Computed values

Calculations on Ga_{P}× in Al₄AsGaP₄ [No. 82] (periodic cell with 40 atoms) with OFR2 yield a M_tot per cell of 1.995 μB and a maximum site-projected spin moment of 0.329 μB.
With r²SCAN, we obtain for Mg substituting for Zn in LaZnC [C2/m] (1 in 8) an energy of substitution of 0.71 eV.
With HSE06, we obtain for Hf_{Ru}× in CFeHfRu₂ [No. 123] (periodic cell with 30 atoms) a near-Fermi-level density of states (DOS, window half-width ≈ 0.4 eV) of 0.240 states/eV per atom.
With BEEF-vdW, we obtain for Hf_{Zr} in N₂YZr [No. 166] (sublattice concentration 1/7) a near-Fermi-level density of states (DOS, window half-width ≈ 0.4 eV) of 0.228 states/eV per atom.
Calculations on Pb substituting for Fe in LiLa2FeO6 [R-3] (1 in 4) with HSE06 (remark: not the ground state) yield a calculated widest band gap in the vicinity of the Fermi level of 1.823 eV, a calculated electronic gap between occupied and empty levels of 0.171 eV, a M_tot per cell of 10 μB and a maximum site-projected spin moment of 2.798 μB.
With OFR2, we obtain for In4PAs3 [R-3m] (remark: doubtful: it includes the strain energy of another functional's geometry) an enthalpy of formation of -0.13 eV/atom.
Calculations on a (001)-oriented surface of lanthanum orthovanadate [No. 88] (5.9 Å slab) with MACE-MPA-0 (machine-learned potential) yield a surface formation energy of 0.66 J m-2.
Calculations on TiTaRu2 [Cmmm] with r²SCAN yield a near-Fermi-level density of states (DOS, window half-width ≈ 0.4 eV) of 0.956 states/eV per atom.
With HSE06, we obtain for a (010)-oriented surface of Si₄Ti₃Zr₂ [No. 14] (13.5 Å slab) a near-Fermi-level density of states (DOS, window half-width ≈ 0.2 eV) of 0.500 states/eV per atom.
With PBEsol, we obtain for a (0001)-oriented surface of Au₂Pt [No. 164] (14.1 Å slab) a near-Fermi-level density of states (DOS, window half-width ≈ 0.2 eV) of 0.437 states/eV per atom.
With r2SCAN+rVV10, we obtain for Heᵢ× in Ba₂CoCu₂O₂S₂ [No. 139] (36-atom cell, chemical potentials of the pure elements) (remark: doubtful: it includes the strain energy of another functional's geometry) an E_form of 1.32 eV.
With N12, we obtain for a (100)-oriented surface of orthorhombic calcium metastannate (8.5 Å slab) an electron affinity (EA) of 4.32 eV.